Formula; Symmetry; Case; Functional; Volume per atom [Å³/atom]
tetragonal cobalt aluminum germanide (CoAlGe); P4/nmm; -; MACE-MPA-0 (machine-learned potential); 14.2
triclinic strontium molybdenum tungsten sulfide (SrMoW5S8); P1; P = 10 GPa; DFT (r2SCAN); 17.3